{"formula": "RhGeO4", "sg": "Cmmm", "xc": "r2SCAN meta-GGA", "formation energy [eV/atom]": -1.31}
{"formula": "cadmium diphosphide", "sg": "I4122", "xc": "vdW-DF-cx", "remark": "doubtful: it includes the strain energy of another functional's geometry", "formation energy [eV/atom]": -0.09}
{"formula": "In3P2As", "sg": "I-4m2", "xc": "DFT-LDA", "formation energy [eV/atom]": -0.21}
{"formula": "fluorite-type SrCl2", "sg": "Fm-3m", "experimental value": "formation enthalpy = -2.86 eV/atom (298 K)", "xc": "DFT-LDA", "formation energy [eV/atom]": -2.92}